Simulation summary

According to optPBE-vdW, the (110) surface of Hf3Ru2Ni (space group P4/mmm) (4.5 Å film) has a work function of 4.12 eV. At the HSE06+D3(BJ) level, a sheet of Ni2PTe2 (space group P63/mmc) (2 layers) shows a calculated bandgap energy of 0.00 eV. According to r2SCAN, Rh3Al (space group Pmmn) has an a of 4.378 Å, a b lattice parameter of 5.438 Å, a lattice parameter c of 4.611 Å, a crystal density of 10.16 g/cm³, an average nearest-neighbor distance ⟨dNN⟩ of 2.660 Å and an Al–neighbour distance averaged over the 12 closest atoms of 2.686 Å. In experiments on Rh3Al (phase not stated), the density is 10.089 g/cm³ (X-ray). At the HSE06 level, Cu2 Mg3 P4 Zn2 (space group P-3m1) shows a near-Fermi-level density of states (DOS, window half-width ≈ 0.4 eV) of 0.026 states/eV per atom. According to PBEsol, SnGePb5Si (space group P222) has a formation enthalpy of 0.34 eV/atom. At the r2SCAN level, the (100) face of Cd1 K2 Si1 Te4 (space group I-42m) (8.5 Å thin film) shows an E_vac − E_CBM of 3.61 eV. According to r2SCAN, a neutral yttrium-on-indium antisite (Y_{In}) (site 1 of 3) in In3 N6 Sc2 Y1 (space group Pmm2) (24-atom cell, μi = μi(pure element)) has a defect formation energy of -3.99 eV. According to PBEsol, the (11-20) face of Be2 Hf1 (space group P6/mmm) (7.5 Å thin film) has a work function of 4.35 eV. According to HSE06, a neutral Ga-on-S antisite in a sheet of Ga2TeS (48-atom cell) (remark: doubtful) has a work function of 5.14 eV. According to MS1, Al4 La1 Lu3 O12 (space group Im-3m) has a reciprocal of the direction-averaged inverse hole effective mass of 0.765 m_0. At the r2SCAN level, a neutral missing gallium atom (v_{Ga}) (next to 4 P) in ordered GaP0.5As0.5 (space group P-4m2) (simulation box of 32 atoms) (remark: doubtful) shows a total magnetic moment per cell of 0.186 μ_B and a largest atomic spin magnetic moment of 0.022 μ_B. According to PBEsol, gallium on the manganese site (Ga_{Mn}) in full-Heusler MnCo2Ge (1 out of 8) has a near-Fermi-level density of states (DOS, window half-width ≈ 0.4 eV) of 0.410 states/eV per atom, a total magnetic moment per cell of 36.01 μ_B and a largest atomic spin magnetic moment of 3.004 μ_B. At the PBEsol level, the (010) face of strontium zirconium selenide (SrZrSe3) (space group Pnma) (3.9 Å thin film) shows a γ_surf of 0.42 J m⁻². At the PET-MAD-S 1.6 (machine-learned potential) level, Fr1 Li2 P1 (space group Pmmn) shows a VRH shear modulus G of 11.29 GPa, a modulus of elasticity (Hill average) of 29.11 GPa, a frequency of the highest optical mode at Γ in the computed cell of 465.1 cm⁻¹, an isotropic Poisson ratio (VRH) of 0.289, a polycrystalline longitudinal elastic wave velocity vl of 2.966 km s⁻¹ and a transverse acoustic velocity vT in polycrystalline form of 1.615 km s⁻¹. At the PBEsol level, the (0001) surface of Rh3Ga2Al2 (space group R-3m) (20.2 Å film) shows a near-Fermi-level density of states (DOS, window half-width ≈ 0.2 eV) of 0.487 states/eV per atom. At the optPBE-vdW level, Mo3 Nb5 (space group P4/mmm) (remark: doubtful: it includes the strain energy of another functional's geometry) shows a formation enthalpy of -0.11 eV/atom.